First-principles data

With r2SCAN, we obtain for the (110) surface of BaZrO3 (Pm-3m) (cubic perovskite structure, 17.8 Å slab, with a stepped cut in a cell of 5.95 × 8.41 Å) (remark: may be a surface state) an ionisation potential (vacuum level minus highest occupied level) of 6.19 eV.

Calculations on (100) cleavage through a layer of substitutional Sb on Si sites in Si (Fd-3m) (1.69 Sb per nm² or 1 per 4 primitive cells of the plane, neutral cell, cut between atomic planes 1.36 Å apart, with Sb on the relaxed surface after cleaving) with r2SCAN (remark: may be a surface state) yield an ionization energy from the highest occupied level of the Sb-containing surface of 4.92 eV.